First-principles data

r²SCAN run on cubic Al₃Ni₈Ti₅ (space group Pm-3m, cubic) finished: formation energy per atom = -0.54 eV atom⁻¹
BEEF-vdW against the same mixture relaxed again run on orthorhombic SnCr₆Ca (space group Cmcm, orthorhombic), compare: mixture finished: E(compound) − E(competing-phase mixture) in BEEF-vdW = 156 meV atom⁻¹
r²SCAN run on monoclinic SnSr₃O₄ (space group Cm, monoclinic) finished: total magnetic moment per atom = 0.00 μB per atom
r2SCAN+rVV10 run on trigonal IrRuSe₄ (space group P-3m1, trigonal) finished: calculated band-gap energy = 0.00 eV
PBEsol run on rhombohedral Zn₂Be₆Fe₅ (space group R-3m, rhombohedral) finished: mean atomic volume = 9.4 A^3/atom
r²SCAN run on monoclinic V₂Nb₃Te₄ (space group C2/m, monoclinic) finished: shear modulus of elasticity = 31 GPa, elastic modulus = 78 GPa
HSE06 run on K2La4Al3Nb2WO18 (space group P-3) finished: calculated band-gap energy = 0.88 eV
r2SCAN+U+rVV10 run on Nb2VO7 (space group P4/mmm) finished: mean atomic volume = 12.6 A^3/atom